DFT results

Q: What does DFT-PBE give for Ga3AlO6 in R32 (R32 order with 50% unlike pairs)?
A: The relative energy vs. R3 ordering is 6.070 meV per atom.

Task: estimate the MACE-MPA-0+D3(BJ) (machine-learned potential) result for GaAl3O6 in R32.
Answer: relative energy vs. R3 ordering 1.844 meV per atom

Task: estimate the DFT-PBE result for rhombohedral ScIn₃O₆ in R32 (ordered R32 structure with 50% unlike-atom pairs).
Answer: relative energy vs. R3 ordering 1.203 meV per atom

Task: estimate the SCAN result for rhombohedral Li₂SbAsO₆ in R-3 (ordered R-3 structure with 100% unlike-atom pairs).
Answer: relative energy vs. R3 ordering 1.334 meV per atom

Q: What does rigid-ion Morse (force field) give for rhombohedral ScAl₃O₆ in R32 (ordered R32 structure with 38% unlike-atom pairs)?
A: The relative energy vs. R3 ordering is -2.833 meV per atom.

Q: What does DFT (LDA) give for rhombohedral Sc₃GaO₆ in R-3?
A: The relative energy vs. R3 ordering is -5.947 meV per atom.

Task: estimate the PBE+D3(BJ) result for rhombohedral ordered In₁.₅Ga₀.₅O₃ in R-3 (ordered R-3 structure with 50% unlike-atom pairs) (remark: doubtful: it includes the strain energy of another functional's geometry).
Answer: relative energy vs. R3 ordering 7.493 meV per atom

Task: estimate the DFT-PBEsol result for InGa3O6 in R-3 (R-3 order with 50% unlike pairs).
Answer: relative energy vs. R3 ordering 8.909 meV per atom

Q: What does DFT-PBE give for rhombohedral Ga₃ScO₆ in R-3 (ordered R-3 structure with 29% unlike-atom pairs)?
A: The relative energy vs. R3 ordering is -3.266 meV per atom.

Q: What does rev-vdW-DF2 give for CdP2SnS6 in R-3 (R-3 order with 100% unlike pairs)?
A: The relative energy vs. R3 ordering is 1.388 meV per atom and the mh* (harmonic average over directions) is 1.097 m0.